r²SCAN gives MnNi4Au (F-43m) a states at the Fermi level of 0.89 per eV per atom.
r²SCAN gives SrAuZn₂In (I4mm) an electrons per atom (filled shells, Au 5d) of 9.8, a band centre from the Fermi level (filled shells, Au 5d) of -4.79 eV, an electrons per atom (filled shells, Zn 3d) of 10, a band centre from the Fermi level (filled shells, Zn 3d) of -7.40 eV, an electrons per atom (filled shells, In 5s) of 1.6 and a band centre from the Fermi level (filled shells, In 5s) of -5.61 eV.